Calculated properties

transition-state theory on rev-vdW-DF2//r2SCAN+rVV10 (no better than guessing on published processes) run on clean Mo(110) surface versus an a-SiO₂ surface with 4.1 OH groups per nm², initial uptake of tricarbonyl(trimethylenemethane)ruthenium after the inhibitor ethanol (100 Pa; a layer with a one-molecule gap in each cell wherever it stays), precursor at 10 Pa (remark: this method missed its lab check on sticking probabilities; first steps on ideal surfaces, not a film's selectivity; one patch of a glass that a learned potential made; the limits are for a further step that takes 1 s or no time; the reference surface relaxed to a lower form; the slab has a lower form; this approach missed its lab check on selectivity; uptake on Mo(110) is rough) finished: log10 uptake-rate ratio, Mo(110) over SiO₂, at 250 °C (lower bound) = -5.1, log10 uptake-rate ratio, Mo(110) over SiO₂, at 350 °C (lower bound) = -4.3, orders of magnitude by which uptake on Mo(110) is faster than on SiO₂ at 250 °C, upper limit = -2.7, orders of magnitude by which uptake on Mo(110) is faster than on SiO₂ at 350 °C, upper limit = -0.2